{"formula": "tetragonal LiSrO", "sg": "P4/nmm, tetragonal", "case": "(001)-oriented surface", "xc": "r2SCAN", "surface energy σ [J/m²]": 0.5}
{"formula": "BPH4", "sg": "Amm2", "case": "(010) surface", "xc": "r2SCAN+rVV10", "surface energy σ [J/m²]": 0.1}
{"formula": "rhombohedral MgGa₂HfN₄", "sg": "R3̄m, rhombohedral", "case": "(011̄2)-oriented surface", "xc": "r2SCAN", "surface energy σ [J/m²]": 1.3}
{"formula": "tetragonal Pt₂TiO₄", "sg": "I4₁/amd, tetragonal", "case": "(001)-oriented surface", "xc": "r2SCAN+U", "surface energy σ [J/m²]": 0.7}